{"formula": "MnV(PO4)2", "sg": "P1", "xc": "r2SCAN+U", "band-gap shift per unit pressure [meV/GPa]": -6.7, "calculated V(dE_g/dV) [eV]": 0.90, "calculated rate of change of the minimum vertical gap with the natural logarithm of volume [eV]": 0.85, "volume scaling exponent of the magnetic moment": 0.18, "bulk modulus under hydrostatic loading [GPa]": 135}
{"formula": "Hf2ON2", "sg": "No. 1", "xc": "r²SCAN", "band-gap shift per unit pressure [meV/GPa]": -5.6, "calculated V(dE_g/dV) [eV]": 1.27, "calculated rate of change of the minimum vertical gap with the natural logarithm of volume [eV]": 0.84, "bulk modulus under hydrostatic loading [GPa]": 226}
{"formula": "Mg5MnSb4", "sg": "P3m1", "xc": "r2SCAN+rVV10", "band-gap shift per unit pressure [meV/GPa]": -23.1, "calculated V(dE_g/dV) [eV]": 1.12, "calculated rate of change of the minimum vertical gap with the natural logarithm of volume [eV]": -1.00, "volume scaling exponent of the magnetic moment": 0.16, "bulk modulus under hydrostatic loading [GPa]": 48.3}
{"formula": "ZnTiN2 (zinc titanium nitride)", "sg": "No. 122", "xc": "r²SCAN", "band-gap shift per unit pressure [meV/GPa]": -4.5, "calculated V(dE_g/dV) [eV]": 0.78, "calculated rate of change of the minimum vertical gap with the natural logarithm of volume [eV]": -0.01, "bulk modulus under hydrostatic loading [GPa]": 172}
{"formula": "Sr2MnMoO6", "sg": "No. 87", "xc": "r2SCAN+U", "band-gap shift per unit pressure [meV/GPa]": 12.7, "calculated V(dE_g/dV) [eV]": -1.96, "calculated rate of change of the minimum vertical gap with the natural logarithm of volume [eV]": -3.98, "volume scaling exponent of the magnetic moment": 0.30, "bulk modulus under hydrostatic loading [GPa]": 155}
{"formula": "WSe2 (tungsten(IV) selenide)", "sg": "No. 187", "xc": "r2SCAN+rVV10", "band-gap shift per unit pressure [meV/GPa]": -112, "calculated V(dE_g/dV) [eV]": 3.23, "calculated rate of change of the minimum vertical gap with the natural logarithm of volume [eV]": -1.03, "bulk modulus under hydrostatic loading [GPa]": 28.9, "measured": "WSe2 (P63/mmc): bulk modulus 72 GPa"}
{"formula": "NaCo(SO4)F·2H2O", "sg": "No. 11", "xc": "r2SCAN+U", "band-gap shift per unit pressure [meV/GPa]": -4.5, "calculated V(dE_g/dV) [eV]": 0.20, "calculated rate of change of the minimum vertical gap with the natural logarithm of volume [eV]": 0.19, "volume scaling exponent of the magnetic moment": 0.00, "bulk modulus under hydrostatic loading [GPa]": 44.6}
{"formula": "AgCd3Zr3F20", "sg": "No. 176", "xc": "r²SCAN", "band-gap shift per unit pressure [meV/GPa]": 6.4, "calculated V(dE_g/dV) [eV]": -0.59, "calculated rate of change of the minimum vertical gap with the natural logarithm of volume [eV]": -0.55, "bulk modulus under hydrostatic loading [GPa]": 91.8}
{"formula": "Ba3La2Cr2Ti3O15", "sg": "Cmmm", "xc": "r2SCAN+U", "band-gap shift per unit pressure [meV/GPa]": -12.8, "calculated V(dE_g/dV) [eV]": 2.38, "calculated rate of change of the minimum vertical gap with the natural logarithm of volume [eV]": 2.37, "volume scaling exponent of the magnetic moment": 0.20, "bulk modulus under hydrostatic loading [GPa]": 186}
{"formula": "K2Li3FeO4", "sg": "No. 14", "xc": "r2SCAN+U", "band-gap shift per unit pressure [meV/GPa]": -8.8, "calculated V(dE_g/dV) [eV]": 0.55, "calculated rate of change of the minimum vertical gap with the natural logarithm of volume [eV]": 0.55, "volume scaling exponent of the magnetic moment": 0.02, "bulk modulus under hydrostatic loading [GPa]": 62.4}
{"formula": "ordered Ba0.75Ca0.25S", "sg": "No. 65", "xc": "r2SCAN+rVV10", "band-gap shift per unit pressure [meV/GPa]": -42.8, "calculated V(dE_g/dV) [eV]": 2.11, "bulk modulus under hydrostatic loading [GPa]": 49.4}
{"formula": "Bi7O5F11", "sg": "C2", "xc": "r²SCAN", "band-gap shift per unit pressure [meV/GPa]": -2.7, "calculated V(dE_g/dV) [eV]": 0.17, "calculated rate of change of the minimum vertical gap with the natural logarithm of volume [eV]": -0.46, "bulk modulus under hydrostatic loading [GPa]": 63.5}
{"formula": "SrAgBiSe3", "sg": "P21/m", "xc": "r2SCAN+rVV10", "band-gap shift per unit pressure [meV/GPa]": 50.0, "calculated V(dE_g/dV) [eV]": -2.21, "calculated rate of change of the minimum vertical gap with the natural logarithm of volume [eV]": -2.83, "bulk modulus under hydrostatic loading [GPa]": 44.2}
{"formula": "Ba2CdAs2", "sg": "No. 36", "xc": "r2SCAN+rVV10", "band-gap shift per unit pressure [meV/GPa]": 55.1, "calculated V(dE_g/dV) [eV]": -2.19, "calculated rate of change of the minimum vertical gap with the natural logarithm of volume [eV]": -2.19, "bulk modulus under hydrostatic loading [GPa]": 39.7}
{"formula": "Na2Mn3O7", "sg": "P-1", "xc": "r2SCAN+U", "band-gap shift per unit pressure [meV/GPa]": 30.0, "calculated V(dE_g/dV) [eV]": -2.48, "calculated rate of change of the minimum vertical gap with the natural logarithm of volume [eV]": -2.40, "volume scaling exponent of the magnetic moment": 0.29, "bulk modulus under hydrostatic loading [GPa]": 82.5}
{"formula": "ReSi2O3(PO4)3", "sg": "No. 2", "xc": "r²SCAN", "band-gap shift per unit pressure [meV/GPa]": 53.3, "calculated V(dE_g/dV) [eV]": -1.87, "calculated rate of change of the minimum vertical gap with the natural logarithm of volume [eV]": -1.82, "bulk modulus under hydrostatic loading [GPa]": 35.0}